Simulation summary

| formula | symmetry | system | method | result |
|---|---|---|---|---|
| monoclinic SnPtS₂Te₂ | No. 10 | bromine substituting for tellurium, x_Br = 25% | LDA | D(E) averaged from about 0.4 eV below to about 0.4 eV above E_F 0.340 states/eV per atom |
| tetragonal CaC₂ | - | (110) surface plane, film thickness 16.2 Å | r2SCAN | specific surface energy 0.46 J/m^2 |
| tetragonal ordered Ga₀.₈Al₀.₂As | No. 82 | - | PBEsol | minimum optical phonon frequency ω_min at the Γ point (imaginary modes negative) 85.58 1/cm |
| L10 PdAu | P4/mmm | Li substituting for Pd, 1 in 16 | PBEsol | substitution energy -1.25 eV |